Calculations on SiH3N(CH3)2 adsorbed on the Mo(111) surface with rev-vdW-DF2 (remark: some starts fell apart, so it may be short-lived) yield a vibrational zero-point energy change accompanying adsorption of -0.05 eV, a Bader charge on the adsorbate (net) of -0.67 e, an adsorbate-induced work function change, one adsorbate per 1.2 nm² of -0.31 eV and an upper end of the adsorbate's harmonic vibrational spectrum of 3020 1/cm.